Computed values

| compound | symmetry | system | method | remark | result |
|---|---|---|---|---|---|
| clean Ge(100)-p(2×2) buckled-dimer surface after addition of 1.6 O atoms per nm² | - | recoil ejection of Ge from the surface, θ = 0° kick along the outward normal to Ge, anchored by 3 Ge-Ge and 2 Ge-O bonds, 0.82 Å below the highest atom, 1.28 nm² cell, 0 K | DFT-r2SCAN | Bader's method divides the host's own bonds unreliably | Bader charge on the kicked Ge atom before the kick 0.91 e; mean Bader charge ⟨q_Ge⟩ of its bonding partners before the recoil 0.33 e |
| CTa | No. 225 | one S atom captured by the Ta monovacancy, S adjacent to 5 Ta and 6 C, with off-site displacement of host C | DFT-r2SCAN | rough, from a coarse k-mesh | V_rel 5.0 Å3 |
| H2 on the (10-15) face of ruthenium precovered by 1,3-cyclohexadiene at 1.8 per nm² | - | 1.69 nm² cell, chd: 1,3-cyclohexadiene | r²SCAN+rVV10//rev-vdW-DF2 | the same calculation in rev-vdW-DF2 missed its lab check on clean surfaces; an adsorbed state may be short-lived; it may split as it lands | adsorbate binding energy (negative = attractive) -0.71 eV |
| P substituting for Al at the coincidence interface of Al3Sc(111) with Ti-terminated TiN(111) | - | one solute atom per 0.87 nm², matched at 1:4 surface cells, rotated by 0°, TiN strained by -3.4% and -3.4% | DFT-r2SCAN | not checked against measurements; an idealized interface, with no sites tried inside the TiN; the conductor would break within itself first | ΔEFS of a substitutional solute, bulk Al3Sc site to Al3Sc fracture surface (negative if bound) -1.25 eV |
| the reaction Al(Me-amd)(C2H5)2* → Al(C2H5)2* + Me-amd* on Al-terminated NiAl(100) | - | Me-amd: N,N'-dimethylacetamidinate | harmonic transition-state theory on RPBE//rev-vdW-DF2 | - | lg(k_rev/s⁻¹) at 300 °C, site-normalised, unit coverages 4.0; common logarithm of the reaction probability per molecule striking the surface from the gas at 300 °C -5.6 |
| amorphous InGaZn4O7 capped with amorphous HfO2 | - | O vacancy with added N (charge +1; 0.2 Å into the amorphous HfO2 from the interface; nearest its centre are N at 0.0 Å, O at 1.5 Å and Ga at 1.9 Å) in a stack | PBEsol on HSE06 geometries | atoms' shifts narrowly missed their lab check; one small model of the interface | defect-induced O 1s BE shift without final-state effects (mean of 2 atoms 3.0 Å from the defect center) 0.14 eV; O 1s ΔBE due to the defect (initial state, single atom, r = 3.1 Å from the defect centre) 0.10 eV; defect-induced O 1s core-level binding energy shift (initial-state approximation, mean of 2 atoms at 3.2 Å from the defect centre, lower-valued of 2 groups there) 0.17 eV; initial-state contribution to the defect-induced O 1s binding-energy shift ΔEB of an individual atom 3.2 Å from the defect center (algebraically higher of 2 distinct shifts at that distance) 0.41 eV; O 1s ΔBE due to the defect (initial state, single atom, r = 3.3 Å from the defect centre) -0.10 eV; Hf 4f ΔBE due to the defect (initial state, single atom, r = 3.4 Å from the defect centre) 0.30 eV |
| the aqueous oxidation of the Si-Si bond of SiH(OSiH3)2-SiH3 (a cluster model of silicon's native oxide) by H2O2 with HCl | - | 3 further explicit waters, etchant at 1 mol/L, its parts already together, an alternative to the lowest path found, multistep oxidation | LC-ωPBE-D3(BJ)/SMD//B3LYP-D4 | this method missed its lab check | ΔG‡(25 °C, largest rise from reactants or any earlier minimum) 143.7 kJ/mol |
| bulk LaF3 | P-3c1 | etch reaction LaF3(s) + CF3COOH(g) → LaF2(CF3COO)(g) + HF(g) | HSE06-D3(BJ)//r²SCAN+rVV10 | only r2SCAN+rVV10 has a lab check's verdict | overall reaction energy, normalised to the number of atoms removed 4.11 eV |
| CW2 | No. 162 | interstitial Cd (Cd_i) diffusion | DFT-r2SCAN | - | cadmium Bader net charge in the minimum-energy state 0.14 e; magnetic moment of Cd in the lowest-energy state 0 μB; ground-state relaxation volume 17.2 Å3; shortest Cd-C distance in the lowest-energy state 2.34 Å; shortest Cd-W distance in the lowest-energy state 2.55 Å |
| interstitial hydrogen near the interface between amorphous HfO2 and the underlying amorphous Al2O3 | - | 1.1 Å into the amorphous Al2O3 from interface 1, bonded to 1 O in charge +1 and to 1 Al + 1 Hf in charge -1, EF at the VBM of amorphous HfO2, vs. H2 molecules | DFT-HSE06 | one site in one model; its depth differs with its charge; not checked against measurements | formation energy, charge state +1 -3.17 eV |
| reaction Hf(Cp)* + H* → Hf* + CpH* on Hf/N-terminated HfN(100) | - | - | r²SCAN+rVV10//rev-vdW-DF2 | the same calculation in rev-vdW-DF2 missed its lab check; a lower minimum lies just before the saddle; only an estimate, as no saddle converged | barrier height from the separately adsorbed reactants 2.62 eV |
| amorphous SiO2 with a monoclinic HfO2(001) overlayer | - | O atom (bonded to 2 Si at 1.57 to 1.76 Å with an angle of 133°; 2.3 Å from the defect's centre; 5.0 Å into the amorphous SiO2 from the interface) at interstitial H (charge -1; 4.7 Å into the amorphous SiO2 from the interface) in a stack | DFT-HSE06 | one small model of the interface | IAO partial charge on O in the ground state -0.96 e |
| single-layer GeTe with the SnS-type structure | - | diagonally polarized form, fully relaxed | DFT-r2SCAN | not checked against measurements; the gap closes, so it's sensitive to the k-mesh | energy referenced to the polar state 33.73 meV per 4-atom cell |
| NTi (113) | No. 225 | unreconstructed, vicinal to Ti-terminated (111), lowest-energy step-edge termination (PBEsol, midway chemical potentials), least-coordinated atom N with 3 neighbours, 1.3 excess N atoms per period relative to bulk and terraces | r²SCAN+rVV10 on rescaled PBEsol geometries | not checked against measurements | surface energy σ (chemical potentials midway between the pure elements' limits) 2.6 J/m2 |
| a Si vacancy with added H near the interface of SiO2 on 4H-SiC(11-20) | - | 2.3 Å into the 4H-SiC from interface 1 | TASK | one site in one model; the same calculation in HSE06 missed its lab check | ε(-1/-2) − E_VBM, 4H-SiC 2.04 eV; ε(-2/-3) − E_VBM, 4H-SiC 2.76 eV |
| AlNb3 | No. 223 | substrate-free layer, 0.2 nm thick, parallel to the (100) plane, 1-atomic-layer film, top and bottom Al/Nb-terminated, 300 K, current along whichever in-plane ⟨100⟩ axis conducts less | RPBE on rescaled r²SCAN geometries | not checked against measurements; functionals differ widely on its moments | ballistic conductance per unit width for a Fermi level shift of -0.2 eV 1.95 G₀/nm; ballistic conductance per unit width for a Fermi level shift of -0.1 eV 1.32 G₀/nm; ballistic conductance per unit width for a Fermi level shift of +0.1 eV 2.87 G₀/nm; ballistic conductance per unit width for a Fermi level shift of +0.2 eV 3.37 G₀/nm |
| gas-phase oxidative addition Ir(hfac)(CO) + N2H4 → Ir(hfac)(NH2)2(CO) | - | hfac: hexafluoroacetylacetonate | PW6B95-D3(BJ)//ωB97X-D3(BJ) | the same calculation in ωB97M-V missed its lab check on transition metals' reaction enthalpies | ΔH of reaction at 298 K -217.6 kJ/mol |
| glassy As2Se3 | - | reaction As-Se + NH3 → As-NH2 + H-Se of one molecule with one As-Se bond, attack on the As of an AsSe3 unit at one 2.46 Å bond chosen for a low saddle point, leaving Se shared by 2 As with a bridging angle of 91° | r²SCAN on r²SCAN+rVV10 geometries | the same calculation in r2SCAN+rVV10 missed its lab check on reaction energies; a learned potential made the glass | E(product) − E(empty glass) − E(free molecule) 0.67 eV |
| anatase TiO2 with 1 Gd for Ti and 1 Ta for Ti in 16 formula units | - | lowest arrangement found, stress-free, space group P1, the ideal anatase cell's axes a ≤ b | DFT-PBEsol | not checked against measurements; the cell is polar, so this may be a frozen ferroelectric's response; includes local shifts around the defects | polarization estimated from nominal ionic charges 3.2 μC/cm² |
| 2H-AlN | - | Sc on the Al site neighboring the N self-interstitial (Sc_Al–N_i), charge +1, spin 1, about Cs symmetry, nucleus: N with 1 N at 1.26 Å, 2 Al at 1.91 Å and 1 Sc at 2.44 Å, part of the defect, 1.26 Å from the atom with the most spin | DFT-HSE06 | - | isotropic part of the nitrogen-14 hyperfine tensor 8.59 MHz; nitrogen-14 anisotropic hyperfine parameter (A∥ − a)/2 -9.79 MHz; e²Qq/h (¹⁴N) -1.37 MHz; asymmetry parameter of the electric-field-gradient (EFG) tensor 0.56; spin-up minus spin-down electron count in the atom's Voronoi cell 0.696 electrons; s-projected spin magnetization within the atom's PAW sphere 0.014 electrons |
| amorphous indium zinc oxide with an atomic In:Zn ratio of 2:1 | - | In atom (bonded to 4 O; to 5 O without the defect; 2.37 Å from the defect) at an O vacancy (charge +2; the missing O was bonded to 4 In; nearest metals In at 2.4 Å, In at 2.5 Å, In at 2.5 Å, In at 2.7 Å and Zn at 3.5 Å) | HSE06 on r²SCAN geometries | such values missed their lab check, which had only other elements; a learned potential made the glass | ¹¹⁵In nuclear quadrupole coupling constant (C_Q) 181 MHz |
| the reaction NbF5* → NbF4* + F* on Si-terminated NbSi2(10-12) precovered with 7.8 Cl per nm² | - | 1.53 nm² cell | r²SCAN+rVV10//rev-vdW-DF2 | the same calculation in rev-vdW-DF2 missed its lab check on clean surfaces' barriers; the layer has a lower arrangement that the search missed; the surface itself rearranges; counts from the reactant's rearranged layer; any barrier to entering the layer is left out | apparent activation energy relative to the gas-phase reactant -0.34 eV |
| 3C-SiC | F-43m | Ag on Si's site, 3C polytype, charge +1, spin 1, about C3v symmetry, nucleus: C with 3 Si at 1.85 to 1.88 Å and 1 Ag at 2.13 Å, with the most spin, mean of 3 alike | PBEsol on HSE06 geometries | - | carbon-13 contact hyperfine coupling 12.7 MHz; dipolar ¹³C hyperfine coupling constant T (A∥ = a_iso + 2T) 14.4 MHz; spin-up minus spin-down electron count in the atom's Voronoi cell 0.326 electrons |
| wet-etch step in which aqueous OH⁻ and N(CH3)4⁺ together break the Ge-Si bond of the SiGe model Ge(OH)3-SiH3 | - | extra explicit H2O: 3, etchant: 1 mol/L, preassociated, mechanism: associative | r²SCAN-D4/SMD//B3LYP-D4 | this method missed its lab check | free energy of the product complex with respect to the isolated reactants at 25 °C -31.2 kJ/mol |